Calculated properties

[r2SCAN+rVV10] (101)-oriented alpha-cristobalite SiO2 with 4.9 Q3 Si-OH surface sites per nm², band of the Zr-O stretch of O bonded to Hf and Zr (mixed with the Zr-N stretch of N bonded to two C and Zr; Hf-O stretch of OH bonded to Hf and Zr; one mode per cell) at the reacting site after the step Hf-O-H* + Zr(NMe2)4 → Hf-O-Zr(NMe2)3* + HNMe2 (earlier: HfCl4 binds at O-H and loses Cl as HCl, then H2O replaces the grafted group's Cl with OH, releasing HCl (three times)), 1.6 nm² cell (remark: not checked against measurements; the product may have lower forms; less sure, as it couples to atoms that were held): integrated IR absorption intensity per cell, polarised along the surface normal = 89 km/mol